First-principles data

Q: What does r2SCAN+rVV10 give for a neutral As atom on Si's site in clean Ge-terminated Si(001)-(2×1) (2.36 nm² supercell) (remark: this method missed its lab check; may include the trapping of the dopant's carrier; the reference's carrier lies at the surface, so it depends on that one's depth)?
A: The ΔE_seg (L9 → L2), <0 favourable is -0.55 eV.